Computed values

crystal & symmetry & system & method & net magnetic moment μ [Bohr magnetons per atom] \\
\hline
monoclinic Fe$_{2}$CoPt$_{8}$ & #12 & - & DFT-PBEsol & 0.92 \\
trigonal Ta$_{3}$Nb$_{2}$CrC$_{6}$ & #156 & uniaxial ε_[1$\bar{1}$00] = -4.5%, ε$_{⊥}$ = 0 & DFT-PBEsol & 0.11 \\
tetragonal MnNiGa$_{2}$ & #123 & cell parameters taken from MnPdGa$_{2}$ & MS2 & 0.61 \\
tetragonal MnCo$_{2}$InN & #123 & -0.8% [001] uniaxial strain & DFT-HSE06 & 1.16 \\